MoV₂O₈ (Cmm2, #35), [010] axis strained uniaxially by -2.25%
functional: HSE12
calculated min. direct gap: 3.154 eV

glaserite-type V₂YK₃O₈, at the lattice parameters of K₃ScV₂O₈
functional: GGA-PBEsol
calculated min. direct gap: 3.471 eV